{"compound": "4H-SiC", "space_group": "P63mc", "system": "P on Si's site next to vanadium (V, which isn't a vacancy) on Si's site, 4H polytype, charge +1, spin 1/2, on the quasi-cubic site of Si and the quasi-cubic site of Si, about C1 symmetry, nucleus: C with 3 Si at 1.87 to 1.88 Å and 1 V at 1.98 Å, 1.98 Å from the atom with the most spin", "method": "r2SCAN on HSE06 geometries", "remark": "in a test radical the isotropic part was over 25% off the all-electron value", "carbon-13 contact hyperfine coupling [MHz]": -16.6, "dipolar ¹³C hyperfine coupling constant T (A∥ = a_iso + 2T) [MHz]": 0.93}
{"compound": "cubic diamond (C)", "system": "S-vacancy complex (S_C–V_C), charge -1, spin 1/2, about D3d symmetry, nucleus: C with 4 C at 1.52 to 1.55 Å, 2.67 Å from the atom with the most spin, mean of 12 alike", "method": "PBEsol on HSE06 geometries", "carbon-13 contact hyperfine coupling [MHz]": -3.01, "dipolar ¹³C hyperfine coupling constant T (A∥ = a_iso + 2T) [MHz]": 0.36, "net unpaired spin inside the atomic Voronoi polyhedron [electrons]": 0.001}